Computed values

Task: estimate the HISS result for the (010) facet of FePtCu in Imm2 (9.1 Å thick).
Answer: total magnetic moment per atom 1.25 μ_B/atom

Q: What does GGA-PBEsol give for the (100) facet of NpCuPO in P4/nmm (5.6 Å thick)?
A: The total magnetic moment per atom is 0.79 μ_B/atom.

Task: estimate the HSEsol result for Mn3Ni2 in P4/mmm.
Answer: total magnetic moment per atom 2.81 μ_B/atom

Q: What does WC give for the (110) surface of Cs2KNiF6 in Fm-3m (9.4 Å film)?
A: The total magnetic moment per atom is 0.13 μ_B/atom.

Task: estimate the BEEF-vdW result for CrIrAl₂ in Fm3̄m.
Answer: total magnetic moment per atom 0.70 μ_B/atom

Task: estimate the GGA-PBEsol result for the (100) facet of TaCo₃ in I4/mmm (9.0 Å thick).
Answer: total magnetic moment per atom 0.55 μ_B/atom

Task: estimate the HSE result for the (110) facet of CoNiZnGe in F4̄3m (8.1 Å thick).
Answer: total magnetic moment per atom 0.43 μ_B/atom

Q: What does DFT-LDA give for Mn2Co2SiGe in P-6m2?
A: The total magnetic moment per atom is 0.82 μ_B/atom.

Task: estimate the rSCAN result for Fe₁₄CoNi in I4/mmm.
Answer: total magnetic moment per atom 2.47 μ_B/atom

Task: estimate the HSE result for a (001)-cut slab of MnNi₂ (approx. thickness: 11 Å, orientation: {100} (parent cubic basis), substitution: Fe for outermost Mn).
Answer: total magnetic moment per atom 1.61 μ_B/atom

Q: What does SCAN+rVV10 give for wolframite-type FeMoO4 in P2/c?
A: The total magnetic moment per atom is 0.67 μ_B/atom.

Task: estimate the HSE result for the (110) facet of Rh₂CoAl in Fm3̄m (8.3 Å thick).
Answer: total magnetic moment per atom 0.77 μ_B/atom

Task: estimate the BLYP+SOC result for UPtSn in P-62m.
Answer: total magnetic moment per atom 0.74 μ_B/atom

Q: What does HSE12 give for the (100) facet of CoNi₂Zn in I4/mmm (3.5 Å thick) (remark: doubtful: the cells may be in different spin or electronic states, so their differences needn't come from the stated change)?
A: The total magnetic moment per atom is 0.94 μ_B/atom.

Task: estimate the GGA-PBEsol result for a (110)-cut slab of Ti₃RhPt₂ (thickness ≈ 8 Å, indexed as {110} in the underlying tetragonal cell, Pd substituted for the outermost Pt) (remark: doubtful).
Answer: total magnetic moment per atom 0.03 μ_B/atom

Q: What does PBEsol+SOC give for PdFeOTe in P4/nmm?
A: The total magnetic moment per atom is 0.78 μ_B/atom.